First-principles data

According to harmonic transition-state theory on optB88-vdW//rev-vdW-DF2, the loss of one O atom from adsorbed CO₂ to the Ru(101̄1) surface, leaving CO* and O* (remark: the same calculation in rev-vdW-DF2 missed its lab check on barriers) has a log10 k_fwd (s⁻¹) at 200 °C of 11.8, a log10 k_fwd (s⁻¹) at 300 °C of 12.1, a log10 k_fwd (s⁻¹) at 400 °C of 12.4, a log10 of the backward rate constant in site⁻¹ s⁻¹ at 300 °C and unit coverages of 0.1 and a log10 of the fraction of gas-phase collisions with the surface that lead to reaction at 300 °C of 0.0.
At the harmonic transition-state theory on RPBE//rev-vdW-DF2 level, splitting of Mo(CO)₆* into co-products Mo(CO)₅* and CO* on the (321) face of molybdenum (remark: no saddle, as the path falls straight to the products) shows a log10 k_fwd (s⁻¹) at 200 °C of 10.6, a log10 k_fwd (s⁻¹) at 300 °C of 11.1, a log10 k_fwd (s⁻¹) at 400 °C of 11.4, a log10 of the backward rate constant in site⁻¹ s⁻¹ at 300 °C and unit coverages of 2.9 and a log10 of the fraction of gas-phase collisions with the surface that lead to reaction at 300 °C of 0.0.